SG4 gives NiBi<sub>4</sub>(100) surface (P4/nbm) (film 13.0 angstroms in thickness) (remark: doubtful: it includes the strain energy of another functional's geometry) a γ<sub>surf</sub> of 0.54 J/m2.
r²SCAN gives a neutral H interstitial in Hf5Sb3 (Fmmm) (32-atom cell, Hf-rich) a defect formation energy of -0.66 eV.